DFT results

Compound & Space group & Case & Functional & Result \\
\hline
ZnCdMg$_2$S$_4$ & I$\bar{4}$2m & - & r2SCAN & wavenumber of the most intense infrared band 346 cm⁻¹; IR intensity of the most intense mode 798 km/mol; total infrared intensity 2630 km/mol; wavenumber of the highest-lying longitudinal polar phonon 404 cm⁻¹ \\
Mo$_2$InCuO$_8$ & C2/c & conduction-band electrons & HSE06+SOC & thermoelectric power at 300 K and a carrier density of 1e+18 cm⁻³ -626 μV K⁻¹; thermoelectric power at 300 K and a carrier density of 1e+19 cm⁻³ -428 μV K⁻¹; thermoelectric power at 300 K and a carrier density of 1e+20 cm⁻³ -234 μV K⁻¹; thermoelectric power at 300 K and a carrier density of 1e+21 cm⁻³ -74 μV K⁻¹ \\